Calculated properties

According to r2SCAN+rVV10, C₁₀H₈N₂O₆V₂Zn [P1̄] has a volume of 10.5 Å3/atom.